First-principles data

Ru (P63/mmc, No. 194), unsupported nanowire of diameter 0.94 nm with its axis along [2-1-10], made, 14 atoms/cell, 300 K, I ∥ wire axis, site-projected within atomic spheres
functional: r²SCAN
remark: magnetic here, unlike the bulk, perhaps spuriously; functionals differ widely on its moments; its moments gain little, and may vanish with more k-points
fraction of the ballistic conductance carried by undercoordinated atoms: 79.0 %

Mo (Im-3m, No. 229), unsupported 0.73-nm-thick nanosheet with (111) faces, made, 8 atomic layers thick, top surface covered by an ordered hydrogen overlayer at 5.8 atoms nm⁻², T = 300 K, current ∥ [10-1], from atomic-sphere projections
functional: r²SCAN
proportion of the total ballistic conductance G_bal in the hydrogen adlayer: 0.2 %
fraction of the ballistic conductance carried by layer 1 from the top: 14.2 %
fraction of the ballistic conductance carried by layer 2 from the top: 7.8 %
fraction of the ballistic conductance carried by layer 3 from the top: 14.1 %
fraction of the ballistic conductance carried by layer 4 from the top: 5.8 %
fraction of the ballistic conductance carried by layer 5 from the top: 10.2 %

PtSi (Pnma), free-standing 1.03 nm diameter [010] nanowire, 20 atoms per repeat, as Pt10Si10, 300 K, current along the wire, by projection on atomic spheres
functional: r²SCAN
fraction of the ballistic conductance carried by undercoordinated atoms: 70.0 %

Al3Sc (Pm-3m, No. 221), unsupported 0.61-nm-thick nanosheet with (100) faces, made, 3 atomic layers thick, Al-terminated top and bottom, top side covered with 6 ordered N adatoms per nm², current in the [010] direction at 300 K, site-projected within atomic spheres
functional: r²SCAN
proportion of the total ballistic conductance G_bal in the nitrogen adlayer: 13.1 %
layer-resolved ballistic conductance fraction (layer 1 from the top, Al plane): 15.6 %
ballistic conductance projected onto layer 2 from the top (Al + Sc), normalized to the total: 54.8 %
layer-resolved ballistic conductance fraction (layer 3 from the top, Al plane): 16.5 %

AlNi (Pm-3m, No. 221), unsupported 1.21-nm-thick nanosheet with (110) faces, made, 6 atomic layers thick, top surface covered by an ordered chlorine overlayer at 8.6 atoms nm⁻², T = 300 K, current ∥ [001], from atomic-sphere projections
functional: r²SCAN
remark: the adsorbed atoms are so close that they probably repel and overlap
proportion of the total ballistic conductance G_bal in the chlorine adlayer: 1.7 %
ballistic conductance projected onto layer 1 from the top (Al + Ni), normalized to the total: 13.9 %
ballistic conductance projected onto layer 2 from the top (Al + Ni), normalized to the total: 15.7 %
ballistic conductance projected onto layer 3 from the top (Al + Ni), normalized to the total: 15.8 %
ballistic conductance projected onto layer 4 from the top (Al + Ni), normalized to the total: 16.1 %
ballistic conductance projected onto layer 5 from the top (Al + Ni), normalized to the total: 16.2 %

AlRu (Pm-3m, No. 221), unsupported 1.04-nm-thick nanosheet with (100) faces, made, 7 atomic layers thick, Al-terminated top and bottom, top side covered with 5.6 ordered H adatoms per nm², current in the [010] direction at 300 K, site-projected within atomic spheres
functional: r²SCAN
proportion of the total ballistic conductance G_bal in the hydrogen adlayer: 0.3 %
layer-resolved ballistic conductance fraction (layer 1 from the top, Al plane): 1.2 %
layer-resolved ballistic conductance fraction (layer 2 from the top, Ru plane): 35.3 %
layer-resolved ballistic conductance fraction (layer 3 from the top, Al plane): 1.1 %
layer-resolved ballistic conductance fraction (layer 4 from the top, Ru plane): 42.1 %
layer-resolved ballistic conductance fraction (layer 5 from the top, Al plane): 0.9 %

CoSi2 (Fm-3m, No. 225), unsupported 1.77-nm-thick nanosheet with (100) faces, made, 13 atomic planes, both outermost planes Si, [011] transport at 300 K, from projections onto atom-centered spheres
functional: r²SCAN
layer-resolved ballistic conductance fraction (layer 7 from the top, Si plane): 2.9 %

RhAl (Pm-3m), free-standing 3.01 nm thick (111) film, 35 atomic layers, both faces Al-terminated, 300 K, current along [10-1], by projection on atomic spheres
functional: r²SCAN
layer-resolved ballistic conductance fraction (layer 1 from the top, Al plane): 1.9 %
layer-resolved ballistic conductance fraction (layer 2 from the top, Rh plane): 8.1 %
layer-resolved ballistic conductance fraction (layer 3 from the top, Al plane): 0.9 %
layer-resolved ballistic conductance fraction (layer 4 from the top, Rh plane): 4.7 %
layer-resolved ballistic conductance fraction (layer 5 from the top, Al plane): 0.4 %
layer-resolved ballistic conductance fraction (layer 6 from the top, Rh plane): 4.5 %

NZr (Fm-3m, No. 225), unsupported 1.72-nm-thick nanosheet with (111) faces, made, 13 atomic planes, both outermost planes Zr, [10-1] transport at 300 K, from projections onto atom-centered spheres
functional: r²SCAN
remark: magnetic here, unlike the bulk, perhaps spuriously; functionals differ widely on its moments
layer-resolved ballistic conductance fraction (layer 7 from the top, Zr plane): 10.6 %

CW (P-6m2, No. 187), unsupported 1.85-nm-thick nanosheet with (0001) faces, made, 13 atomic planes, both outermost planes W, [11-20] transport at 300 K, from projections onto atom-centered spheres
functional: r²SCAN
layer-resolved ballistic conductance fraction (layer 7 from the top, W plane): 7.6 %

W (Im-3m, No. 229), unsupported nanowire of diameter 0.8 nm with its axis along [110], made, 14 atoms/cell, 300 K, I ∥ wire axis, site-projected within atomic spheres
functional: r²SCAN
remark: magnetic here, unlike the bulk, perhaps spuriously; functionals differ widely on its moments; another spin state competes; the k-mesh may miscount a channel
fraction of the ballistic conductance carried by undercoordinated atoms: 96.0 %

Al (Fm-3m, No. 225), unsupported nanowire of diameter 1.47 nm with its axis along [110], made, 30 atoms/cell, 300 K, I ∥ wire axis, site-projected within atomic spheres
functional: r²SCAN
fraction of the ballistic conductance carried by undercoordinated atoms: 53.0 %

Co (Fm-3m, No. 225), unsupported 2.2-nm-thick nanosheet with (111) faces, made, 11 monolayers, 300 K, transport along [10-1], projected onto atomic spheres
functional: GGA-PBEsol
fraction of the ballistic conductance carried by layer 1 from the top: 8.8 %
fraction of the ballistic conductance carried by layer 2 from the top: 7.5 %
fraction of the ballistic conductance carried by layer 3 from the top: 10.1 %
fraction of the ballistic conductance carried by layer 4 from the top: 8.8 %
fraction of the ballistic conductance carried by layer 5 from the top: 10.3 %
fraction of the ballistic conductance carried by layer 6 from the top: 8.9 %

AlTi (P4/mmm, No. 123), unsupported 3.05-nm-thick nanosheet with (001) faces, made, indices of the four-atom cell, 15 atomic layers, both faces Al-terminated, 300 K, current along [1-10], by projection on atomic spheres
functional: r²SCAN
layer-resolved ballistic conductance fraction (layer 1 from the top, Al plane): 1.1 %
layer-resolved ballistic conductance fraction (layer 2 from the top, Ti plane): 10.1 %
layer-resolved ballistic conductance fraction (layer 3 from the top, Al plane): 0.7 %
layer-resolved ballistic conductance fraction (layer 4 from the top, Ti plane): 14.6 %
layer-resolved ballistic conductance fraction (layer 5 from the top, Al plane): 0.7 %
layer-resolved ballistic conductance fraction (layer 6 from the top, Ti plane): 14.6 %

NiSi2 (Fm-3m, No. 225), unsupported 2.87-nm-thick nanosheet with (100) faces, made, 21 atomic planes, both outermost planes Si, [011] transport at 300 K, from projections onto atom-centered spheres
functional: r²SCAN
layer-resolved ballistic conductance fraction (layer 7 from the top, Si plane): 2.7 %
layer-resolved ballistic conductance fraction (layer 8 from the top, Ni plane): 5.2 %
layer-resolved ballistic conductance fraction (layer 9 from the top, Si plane): 3.1 %
layer-resolved ballistic conductance fraction (layer 10 from the top, Ni plane): 6.0 %
layer-resolved ballistic conductance fraction (layer 11 from the top, Si plane): 3.2 %

Si2Ti (Fddd, No. 70), unsupported 0.64-nm-thick nanosheet with (001) faces, made, cell with a < b < c, thickness: 3 atomic layers, top-face O coverage: 5.1 at./nm² (ordered adlayer), 300 K, transport direction: [1-10], site-projected in atomic spheres
functional: r²SCAN
proportion of the total ballistic conductance G_bal in the oxygen adlayer: 2.7 %
ballistic conductance projected onto layer 1 from the top (Ti + Si), normalized to the total: 27.0 %
ballistic conductance projected onto layer 2 from the top (Ti + Si), normalized to the total: 25.8 %
ballistic conductance projected onto layer 3 from the top (Ti + Si), normalized to the total: 44.6 %

Al2Cu (I4/mcm, No. 140), unsupported 1.1-nm-thick nanosheet with (100) faces, made, [001] transport at 300 K, 11-atomic-layer slab with two Al-terminated surfaces, each cleaved 1.09 Å above the underlying Al layer, from projections onto atom-centered spheres
functional: r²SCAN
layer-resolved ballistic conductance fraction (layer 1 from the top, Al plane): 6.4 %
layer-resolved ballistic conductance fraction (layer 2 from the top, Al plane): 7.2 %
layer-resolved ballistic conductance fraction (layer 3 from the top, Cu plane): 15.8 %
layer-resolved ballistic conductance fraction (layer 4 from the top, Al plane): 6.0 %
layer-resolved ballistic conductance fraction (layer 5 from the top, Al plane): 6.3 %
layer-resolved ballistic conductance fraction (layer 6 from the top, Cu plane): 16.5 %

NiSi (Pnma), free-standing 1.28 nm thick (100) film, 20 atomic layers, both faces Si-terminated and cut 0.87 Å above the next Ni layer, 300 K, current along [010], by projection on atomic spheres
functional: r²SCAN
layer-resolved ballistic conductance fraction (layer 1 from the top, Si plane): 2.9 %
layer-resolved ballistic conductance fraction (layer 2 from the top, Ni plane): 11.8 %
layer-resolved ballistic conductance fraction (layer 3 from the top, Ni plane): 9.1 %
layer-resolved ballistic conductance fraction (layer 4 from the top, Si plane): 1.9 %
layer-resolved ballistic conductance fraction (layer 5 from the top, Si plane): 2.0 %
layer-resolved ballistic conductance fraction (layer 6 from the top, Ni plane): 6.3 %

AlPt (P213, No. 198), unsupported 0.84-nm-thick nanosheet with (111) faces, made, 12 atomic planes, asymmetric terminations, upper face ending in Pt and truncated 0.87 Å above the next Al plane, 300 K, conduction in the [10-1] direction, site-projected within atomic spheres
functional: r²SCAN
layer-resolved ballistic conductance fraction (layer 1 from the top, Pt plane): 7.1 %
layer-resolved ballistic conductance fraction (layer 2 from the top, Al plane): 4.7 %
layer-resolved ballistic conductance fraction (layer 3 from the top, Pt plane): 23.1 %
layer-resolved ballistic conductance fraction (layer 4 from the top, Al plane): 0.7 %
layer-resolved ballistic conductance fraction (layer 5 from the top, Pt plane): 7.8 %
layer-resolved ballistic conductance fraction (layer 6 from the top, Al plane): 2.9 %

AsNb (I41md, No. 109), unsupported 1.77-nm-thick nanosheet with (001) faces, made, 12-atomic-layer film with inequivalent surfaces, ordered F overlayer (8.3 atoms nm⁻²) on the Nb-terminated top side, at 300 K, current parallel to the less conductive in-plane <100> axis, atomic-sphere projection
functional: r²SCAN
layer-resolved ballistic conductance fraction (layer 6 from the top, As plane): 1.5 %
layer-resolved ballistic conductance fraction (layer 7 from the top, Nb plane): 9.4 %
layer-resolved ballistic conductance fraction (layer 8 from the top, As plane): 1.7 %
layer-resolved ballistic conductance fraction (layer 9 from the top, Nb plane): 10.4 %
layer-resolved ballistic conductance fraction (layer 10 from the top, As plane): 2.6 %
layer-resolved ballistic conductance fraction (layer 11 from the top, Nb plane): 16.2 %

MoP (P-6m2), free-standing 0.84 nm thick (10-10) film, 6 atomic layers, unlike faces with the top one P-terminated, with 9.7 H atoms/nm² adsorbed in an ordered layer on the top face, 300 K, current along [0001], by projection on atomic spheres
functional: r²SCAN
layer-resolved ballistic conductance fraction (layer 6 from the top, Mo plane): 39.3 %

AsTa (I41md, No. 109), unsupported nanowire of diameter 1.01 nm with its axis along [100], made, 16-atom Ta8As8 repeat unit, axial transport at 300 K, atomic-sphere projection
functional: r²SCAN
remark: partly reconstructed from the ideal cut
fraction of the ballistic conductance carried by undercoordinated atoms: 70.0 %

Ir (Fm-3m, No. 225), unsupported 1.09-nm-thick nanosheet with (110) faces, made, 8 monolayers, 300 K, transport along [1-10], projected onto atomic spheres
functional: r²SCAN
remark: a lower magnetic state may have been missed; magnetic here, unlike the bulk, perhaps spuriously; functionals differ widely on its moments
fraction of the ballistic conductance carried by layer 1 from the top: 15.8 %
fraction of the ballistic conductance carried by layer 2 from the top: 13.7 %
fraction of the ballistic conductance carried by layer 3 from the top: 9.9 %
fraction of the ballistic conductance carried by layer 4 from the top: 10.6 %

AlCo (Pm-3m, No. 221), unsupported 2.96-nm-thick nanosheet with (100) faces, made, 21 atomic planes, both outermost planes Al, [010] transport at 300 K, from projections onto atom-centered spheres
functional: GGA-PBEsol
layer-resolved ballistic conductance fraction (layer 7 from the top, Al plane): 0.3 %
layer-resolved ballistic conductance fraction (layer 8 from the top, Co plane): 8.0 %
layer-resolved ballistic conductance fraction (layer 9 from the top, Al plane): 0.3 %
layer-resolved ballistic conductance fraction (layer 10 from the top, Co plane): 7.7 %
layer-resolved ballistic conductance fraction (layer 11 from the top, Al plane): 0.3 %